Simulation summary

ωB97M-V//r2SCAN+rVV10 predicts that the reaction O-H* + MgCp2 → O-Mg(C5H5)* + CpH (first ligand exchange) on OH-terminated α-Al2O3(0001) with a bridging-OH coverage of 15.3 per nm² (cell cross-section 1.37 nm² parallel to the surface) (remark: r2SCAN+rVV10 missed its lab check on barriers; a higher saddle may lie on the way) has a highest minimum-to-saddle barrier of 0.84 eV.

harmonic transition-state theory on RPBE//rev-vdW-DF2 predicts that RhCl(PF3)2* → RhCl(PF3)* + PF3* on Rh(100) (remark: a bond is so stretched that an adsorbate may be little more than its pieces; it probably has a faster way to split) has a 200 °C forward rate constant, log10(k/s⁻¹) of 11.2, a 300 °C forward rate constant, log10(k/s⁻¹) of 11.3 and a 400 °C forward rate constant, log10(k/s⁻¹) of 11.4.